{"compound": "HgZn₄SeTe₄", "space_group": "Cm, #8", "system": "pressurized to 6 GPa", "method": "vdW-DF-cx", "theoretical band gap E_g [eV]": 0.88}
{"compound": "Sr₃Ta₂ZrO₉", "space_group": "P3̄m1, #164", "method": "DFT (PBEsol)", "theoretical band gap E_g [eV]": 0.00}
{"compound": "LuTiTaO₆", "space_group": "P3̄1c, #163", "system": "fixed LaTiTaO₆ cell", "method": "hybrid DFT (HSE06)", "theoretical band gap E_g [eV]": 4.85}
{"compound": "Ca3MgZn2N2Sb2", "space_group": "Pm", "method": "DFT (PBEsol)", "theoretical band gap E_g [eV]": 0.00}